Co monomer on Ni(100) by RPBE => distance to the nearest Ni atom (at its lowest site) 2.32 Å, height above the clean surface's outermost atom (at its lowest site) 1.50 Å, Bader charge (at its lowest site) 0.13 e, magnitude of its Hirshfeld spin moment (at its lowest site) 2.17 μB
a single Sb adatom on bare NiAl(110) by r2SCAN+rVV10 => distance to the nearest Ni atom (at the easiest hop's saddle) 2.44 Å, height above the clean surface's outermost atom (at the easiest hop's saddle) 2.02 Å, Bader charge (at the easiest hop's saddle) -0.54 e, magnitude of its Hirshfeld spin moment (at the easiest hop's saddle) 0.00 μB